Calculated properties

CdZnTe (Cd content 11.4%) [F-43m, #216], random solid solution by r2SCAN+rVV10 => mean nearest neighbour distances (Cd–Te) 2.79 Å, mean nearest neighbour distances (Zn–Te) 2.64 Å
ZnSn0.875Ge0.125As2 [I-42d, #122], random solid solution by r2SCAN+rVV10 => mean nearest neighbour distances (Sn–As) 2.61 Å, mean nearest neighbour distances (Ge–As) 2.46 Å
MoSeS [P63/mmc, #194], random solid solution by r2SCAN+rVV10 => mean nearest neighbour distances (Mo–Se) 2.53 Å, mean nearest neighbour distances (Mo–S) 2.41 Å
Cu2ZrIn0.5Al0.5 [Fm-3m], random alloy by r2SCAN meta-GGA => mean nearest neighbour distances (Cu–In) 2.78 Å, mean nearest neighbour distances (Cu–Al) 2.68 Å
Pb0.75Sn0.25O [P4/nmm, #129], random solid solution by r2SCAN+rVV10 => mean nearest neighbour distances (Pb–O) 2.32 Å, mean nearest neighbour distances (Sn–O) 2.19 Å
AgIn(Se0.896S0.104)2 [I-42d, #122], random solid solution by r2SCAN+rVV10 => mean nearest neighbour distances (Ag–Se) 2.64 Å, mean nearest neighbour distances (Ag–S) 2.52 Å, mean nearest neighbour distances (In–Se) 2.60 Å, mean nearest neighbour distances (In–S) 2.49 Å
Ta5Ge1.5Ga1.5 [I4/mcm, #140], random solid solution by r2SCAN meta-GGA => mean nearest neighbour distances (Ta–Ge) 2.77 Å, mean nearest neighbour distances (Ta–Ga) 2.78 Å, mean nearest neighbour distances (Ge–Ge) 2.62 Å, mean nearest neighbour distances (Ge–Ga) 2.55 Å, mean nearest neighbour distances (Ga–Ga) 2.52 Å
CaSn0.5Zr0.5O3 [Pnma, #62], random solid solution by r2SCAN meta-GGA => mean nearest neighbour distances (Sn–O) 2.07 Å, mean nearest neighbour distances (Zr–O) 2.09 Å
CdSiAsP [I-42d, #122], random solid solution by r2SCAN meta-GGA => mean nearest neighbour distances (Cd–As) 2.64 Å, mean nearest neighbour distances (Cd–P) 2.58 Å, mean nearest neighbour distances (Si–As) 2.35 Å, mean nearest neighbour distances (Si–P) 2.27 Å
Sr3V0.75Ti1.25O7 [I4/mmm, #139], random solid solution by r2SCAN+U => mean nearest neighbour distances (V–O) 1.94 Å, mean nearest neighbour distances (Ti–O) 1.96 Å
Ba0.486Ca0.514F2 [Fm-3m, #225], random solid solution by r2SCAN meta-GGA => mean nearest neighbour distances (Ba–F) 2.63 Å, mean nearest neighbour distances (Ca–F) 2.43 Å
HfSe2.25S0.75 [P21/m, #11], random solid solution by r2SCAN+rVV10 => mean nearest neighbour distances (Hf–Se) 2.77 Å, mean nearest neighbour distances (Hf–S) 2.70 Å, mean nearest neighbour distances (Se–Se) 2.36 Å, mean nearest neighbour distances (Se–S) 2.23 Å, mean nearest neighbour distances (S–S) 2.09 Å